Within r2SCAN+rVV10, a surface O atom (bonded to 3 Al, and to Si of the adsorbate; 2.8 Å below the adsorbate-free surface's top heavy atom; one of 2 alike) beside the adsorbed product of the step O-H* + SiH2(NEt2)2 → O-SiH2(NEt2)* + HNEt2 on α-Al2O3(0001) chlorinated to 5.1 terminal Cl and 5.1 bridging OH per nm² (at a coverage of 0.73/nm²) (remark: the product may have lower forms) is found to have a shortest bond length O-Al of 1.89 Å, a longest bond length O-Al of 2.04 Å and a bond length O-Si (to the adsorbate) of 1.81 Å.